Computed values

We ran DFT-HSE06 on C14H24CoN2O15P4 (C2/c, no. 15) (remark: doubtful: the run may have ended in a false, metastable or unconverged electronic or spin state) and found that its maximum local spin moment is 0.918 μB.

We ran HSE03 on Co2Pt2Ni3 (C2/m) (+0.8% uniaxial strain along [010]) and found that its density of electronic states g(E) within roughly 0.2 eV on either side of the Fermi level is 0.353 states/eV per atom, its electron spin polarization in an energy window around EF is -34.15 %, its maximum local spin moment is 2.295 μB, its E_strain is 7.485 meV per atom and its σ (uniaxial, tension positive) is -3.847 GPa.

When RbMgBiCl6 (rubidium magnesium bismuth chloride) (P312, no. 149) is calculated with DFT (LDA), the computed lowest direct bandgap is 3.888 eV.

When Al4PtNiIr4Mn2Zr4 (I-42m, no. 121) is calculated with MACE-MPA-0 (machine-learned potential), the bulk elastic modulus is 169 GPa.

When MgLa2GeO6 (R-3) (-3% biaxial strain in the (0001) plane, other dimensions held) is calculated with HSE06+BSE, the 589 nm refractive index with excitonic contributions included is 2.140.

We ran vdW-DF2 on ordered In0.75Ga0.25Se0.75S0.25 (R3m, no. 160) and found that its CBM effective mass is 0.08 m_e.

When VCoSi (vanadium cobalt silicide) (Pnma, no. 62) (+5.4% shear strain between [100] and [010]) is calculated with DFT-r2SCAN, the ⟨dNN⟩ is 2.282 angstrom, the shortest bond length from V to its first coordination sphere is 2.430 angstrom and the maximum first-shell V–neighbour separation r_max is 3.125 angstrom.

Experimentally, unstrained LaCoO3 (R-3c) has a band gap of 0.3 eV. When LaCoO3 (R-3c) (-1% biaxial strain in the (0001) plane) is calculated with DFT (LDA), the computed Eg is 0.0 eV.